- MgZrOsSn (F-43m): r2SCAN meta-GGA mean atomic volume 17.9 Å³ per atom